## Sr6CN2Te in P4/mmm
vdW-DF-C09 results
remark: doubtful: it includes the strain energy of another functional's geometry
formation energy: -0.7 eV/atom

## Zn3SSe2 in P3m1, +1% uniaxial strain along [1-100]
GW (G0W0 from PBE) results
calculated band gap: 2.3 eV